Simulation summary

formula & space group & method & remark & result \\
\hline
TaNb₁₀ & C2/m, monoclinic & r²SCAN & - & 11 component of the elastic stiffness tensor in Voigt notation 251 GPa; 12 component of the elastic stiffness tensor in Voigt notation 138 GPa; 13 component of the elastic stiffness tensor in Voigt notation 146 GPa; 22 component of the elastic stiffness tensor in Voigt notation 254 GPa; 23 component of the elastic stiffness tensor in Voigt notation 135 GPa; 33 component of the elastic stiffness tensor in Voigt notation 251 GPa \\
MnRh₄Zn₂Ge & P4/mmm, tetragonal & r²SCAN & - & bulk modulus 197 GPa \\
YPd7P2 & I4/mmm & r²SCAN & - & Drude plasma energy ħΩ_p 4.03 eV; rms Fermi velocity ⟨v_F²⟩^(1/2) 4.67 ×10⁵ m/s; ρ·λ 16.4 ×10⁻¹⁶ Ω m²; minimum unscreened plasma frequency 3.29 eV; largest principal plasma frequency 4.35 eV; ρλ product along the best axis 13.4 ×10⁻¹⁶ Ω m² \\
LaFePoO₆ & P3̄1c, trigonal & HSE06 & - & calculated min. direct gap 2.86 eV; calculated band gap with SOC 2.76 eV \\
potassium tetrafluorogallate & Pnma, orthorhombic & r²SCAN & - & energy offset between the first and second valence bands 0.00 eV \\
LaB2C2 & P4/mbm & r²SCAN & metallic, and in good metals electrons carry most of the heat & electronic contribution to the thermal conductivity at 300 K (Wiedemann–Franz law) 51 W m⁻¹ K⁻¹; bulk/shear modulus ratio 1.41; compressional wave velocity 7.91 km s⁻¹; shear wave velocity 4.77 km s⁻¹; mean sound velocity v_m 5.28 km s⁻¹; Debye temperature θ_D 694 K; minimum lattice thermal conductivity 1.9 W m⁻¹ K⁻¹ \\
Pd₈Ga₂Sn & C2/m, monoclinic & r²SCAN & - & number of 4d electrons per palladium atom in filled states 9.3; centroid of the occupied Pd 4d PDOS (E_F = 0) -2.88 eV; number of 4s electrons per gallium atom in filled states 1.1; centroid of the occupied Ga 4s PDOS (E_F = 0) -7.13 eV; number of 4p electrons per gallium atom in filled states 2.0; centroid of the occupied Ga 4p PDOS (E_F = 0) -3.90 eV \\
Cs₂Pt(CO₃)₂ & C2/m, monoclinic & r²SCAN & - & density-of-states mass of conduction electrons 5.4 m0; electron effective density of states (Nc) at 300 K 3.2e+20 per cm³; energy difference between the first and second conduction bands 2.91 eV; hole effective mass 3.3 m0; valence band DOS mass 12 m0; effective density of states in the valence band at 300 K 9.9e+20 per cm³ \\
HfCoRu₂B & P4/mmm, tetragonal & r²SCAN & - & R(450 nm) 51 %; R(550 nm) 48 %; R(633 nm) 47 %; R(650 nm) 47 % \\
Pd₇Zn₃ & C2/m, monoclinic & r²SCAN & - & number of 4d electrons per palladium atom in filled states 9.5; centroid of the occupied Pd 4d PDOS (E_F = 0) -2.46 eV; number of 3d electrons per zinc atom in filled states 10; centroid of the occupied Zn 3d PDOS (E_F = 0) -6.89 eV \\
LaV₂Ge₂ & I4/mmm, tetragonal & r²SCAN & With all its spins parallel, the crystal lies 58 meV per spin above this order in r2SCAN, which is far less than in the model. So its spins don't follow the model, and none of these values can be relied on & Curie-Weiss temperature θ_CW -1460 K \\
C₂₃H₂₄Cl₂CoN₅O₂P & P1, triclinic & r2SCAN+rVV10 & - & magnetic polarization J 0.059 T \\
Na₃GaH₆ & Cmc2₁, orthorhombic & r²SCAN & - & energy above the convex hull 51 meV per atom; cohesive energy E_c 2.17 eV atom⁻¹; mass per unit volume 1.61 g/cc \\
zirconium disulfide & R3̄m, rhombohedral & r2SCAN+rVV10 & - & 11 component of the elastic stiffness tensor in Voigt notation 141 GPa; 12 component of the elastic stiffness tensor in Voigt notation 29.1 GPa; 13 component of the elastic stiffness tensor in Voigt notation 9.2 GPa; 33 component of the elastic stiffness tensor in Voigt notation 34.5 GPa; 44 component of the elastic stiffness tensor in Voigt notation 5.6 GPa; 14 component of the elastic stiffness tensor in Voigt notation 0.0 GPa \\
Y₂Cu & Pnma, orthorhombic & r²SCAN & - & 11 component of the elastic stiffness tensor in Voigt notation 75.8 GPa; 12 component of the elastic stiffness tensor in Voigt notation 35.4 GPa; 13 component of the elastic stiffness tensor in Voigt notation 51.0 GPa; 22 component of the elastic stiffness tensor in Voigt notation 94.4 GPa; 23 component of the elastic stiffness tensor in Voigt notation 37.6 GPa; 33 component of the elastic stiffness tensor in Voigt notation 91.7 GPa \\
AlCr₂VO₆ & R3, rhombohedral & r2SCAN+U & - & electron band mass 13.00 m0 \\